First-principles data

When interstitial H in amorphous In-Ga-Zn oxide (In:Ga:Zn = 3:1:2) (mean over sites) is calculated with HISS (remark: a learned potential made the glass; not checked against measurements; some of its traps are shallow in r2SCAN, and may ionise in a larger cell), the E_rel of OH next to two trapped electrons (charge -1, hydride taken as zero) is -0.02 eV.
When the bond scission of adsorbed CF2O that gives CFO* and F* on tungsten (110) is calculated with RPBE//rev-vdW-DF2 (remark: not checked against measurements), the ΔEr (each adsorbed species calculated separately) is -1.86 eV.
When the gas-phase reaction InMe2(NCO) → InMe2 + NCO is calculated with a collision-limit estimate on r2SCAN-D4//PBE0-D3(BJ) (remark: not checked against measurements), the upper bound on log10(k∞/s⁻¹) at 200 °C is -24.7, the upper bound on log10(k∞/s⁻¹) at 300 °C is -17.2 and the upper bound on log10(k∞/s⁻¹) at 400 °C is -11.9.
When a Zn atom (bonded to 4 O; 2.39 Å from the defect) at an O vacancy (charge +2; the missing O was bonded to 1 In, 1 Ga and 1 Zn; nearest metals Ga at 1.7 Å, Zn at 2.4 Å, In at 2.9 Å, Zn at 3.1 Å and In at 3.6 Å) in a-InGaZnO4 (cooling rate 270 K/ps) is calculated with r²SCAN (remark: such values missed their lab check; a learned potential made the glass; the structure isn't a minimum in HSE06), the QCC C_Q for Zn-67 is 23.6 MHz and the quadrupolar asymmetry parameter ηQ is 0.58.
We ran PBE0-D3(BJ)//ωB97X-D3(BJ) on the gas-phase dissociative ionization e⁻ + Ir(Me-amd)(CO)2 → Ir(Me-amd)(CO) + CO⁺ + 2 e⁻ (Me-amd: N,N'-dimethylacetamidinato) (remark: not checked against measurements) and found that its thermodynamic energy threshold E_thr at 0 K is 16.98 eV.
When the reaction TaH2Cl2(g) → TaHCl2(g) + H(g) is calculated with CCSD(T)//ωB97X-D3(BJ) (remark: not checked against measurements), the bond strength (BDE, 0 K) is 2.97 eV.
When a rock-salt MgO supercell with 1 of its 16 Mg atoms replaced by Be ((111) film, +1% epitaxial strain, Cm phase) is calculated with LDA (remark: not checked against measurements), the energy of the strained cell relative to the stress-free cell is 4.2 meV per formula unit and the average in-plane stress (tensile positive) is 3.7 GPa.
We ran rev-vdW-DF2//r2SCAN+rVV10 on the reaction Hf(NMe2)4 → C8H23HfN4* + H* (by C-H scission; Hf(NMe2)4 = tetrakis(dimethylamido)hafnium) at a full inhibitor layer of butanoic acid (bound by nPrCOOH → C4H7O2* + ½ H2; 6.3 per nm²), less one molecule per cell, on bare (0001) face of ruthenium (cell footprint 1.57 nm²) (remark: not checked against measurements; a product has no bond to the surface, and might desorb) and found that its ΔE, separated reactants → adsorbed products is 0.89 eV.
We ran HISS on oxygen vacancy (V_O) in amorphous gallium zinc oxide with Ga:Zn = 1:2 (Fermi energy at EC, chemical potential set by ½O2) (remark: a learned potential made the glass; not checked against measurements) and found that its σ(E_f) over sites, q = +2 is 0.60 eV and its σ(E_f) over sites, q = 0 is 0.38 eV.
We ran r2SCAN with half a core hole on an O atom (neighbours Zn at 1.91 Å (which has 4 O), Zn at 1.99 Å (4 O), Zn at 2.06 Å (4 O), In at 2.17 Å (6 O)) in amorphous oxide with a metal composition of In:Ga:Zn = 1:1:4 (melt-quench model no. 2, without defects, 1 eV smearing, energy calibration from the experimental ZnO peak position) (remark: such values missed their lab check; a learned potential made the glass) and found that its O K-edge absorption threshold (taken at a cross-section of 0.25 Mb) is 532.20 eV, its center of gravity of the O K-edge absorption from 528 to 548 eV is 538.69 eV, its O K-edge XAS peak position (1st of 4 peaks) is 534.6 eV, its energy of the 2nd of 4 peaks in the O K-edge XANES is 536.8 eV, its energy of the 3rd of 4 peaks in the O K-edge XAS spectrum is 543.0 eV and its E_peak (O K-edge XAS, peak 4 of 4) is 546.1 eV.
We ran optB88-vdW//r2SCAN+rVV10 on the reaction EtOH → C2H5O* + H* (by C-H scission; EtOH = ethanol) on bare (111) face of platinum (cell footprint 1.07 nm²) (remark: not checked against measurements; its electronic state is in doubt) and found that its annealed-surface reaction energy, separated reactants to adsorbed products is -0.92 eV.
When manganese substituted for aluminum at the coincidence interface of NiAl(110) and oxygen-terminated alpha-quartz SiO2(0001) (substituting at the most open Al lattice site, areal density one solute per 1.74 nm², 15:8 cell matching, rotation angle 30°, SiO2 in-plane strains of 2.9% and 0.8%) is calculated with r²SCAN (remark: not checked against measurements; an idealized interface, with no sites tried inside the SiO2; the partner has distorted), the segregation energy E_seg (zero: solute substituting in bulk NiAl, negative: bound) is -0.01 eV.
We ran HSE06 on r2SCAN+rVV10 geometries on an SnS-type monolayer of SnTe (at +4% strain along the zigzag axis with the other axis held, in a form with no polar shift, on the polar form's lattice) (remark: not checked against measurements) and found that its E − E_polar is 27.63 meV per 4-atom cell.
We ran rev-vdW-DF2 on HfI4 adsorbed on bare β-Mo2N(001) (coverage 0.69 per nm², intact) (remark: the surface is metastable, as it has a lower form) and found that its d_min(Hf_ads-Mo_surf) is 2.91 Å.
We ran B3LYP-D4/C-PCM on the second intermediate in the aqueous cleavage of the P-O bond of PH(O)(OCH2CH3)-OCH2CH3 by acid hydrolysis with H3O⁺ (3 further explicit waters, etchant at 1 mol/L, associative path; at this point: adduct) and found that its d(P–O) for the bond to the leaving group is 1.784 Å.
We ran ωB97X-D3(BJ) on gaseous W(CO)2(NH3) (name: amminedicarbonyltungsten) and found that its zero-point energy is 1.484 eV.